DFT results

Within r2SCAN with spin–orbit coupling, tetragonal LiSr2CuN2 (#136) is found to have a valence-band spin splitting Δ_v of 0.00 meV, a VB spin-splitting coefficient α of 0.00 eV Å, a spin splitting Δ_CB of 0.00 meV and a conduction-band spin-splitting constant α of 0.00 eV Å.
Li2PdP2O7 (Imma) was studied in r2SCAN with spin–orbit coupling, where its valence-band spin splitting Δ_v equals 0.00 meV, its VB spin-splitting coefficient α equals 0.00 eV Å, its spin splitting Δ_CB equals 0.00 meV and its conduction-band spin-splitting constant α equals 0.00 eV Å.
Within r2SCAN with spin–orbit coupling, tetragonal FrTcF8 (#129) is found to have a valence-band spin splitting Δ_v of 0.00 meV, a VB spin-splitting coefficient α of 0.00 eV Å, a spin splitting Δ_CB of 0.00 meV and a conduction-band spin-splitting constant α of 0.00 eV Å.
Within r2SCAN with spin–orbit coupling, tetragonal RbTlS2 (#140) is found to have a valence-band spin splitting Δ_v of 0.00 meV, a VB spin-splitting coefficient α of 0.00 eV Å, a spin splitting Δ_CB of 0.00 meV and a conduction-band spin-splitting constant α of 0.00 eV Å.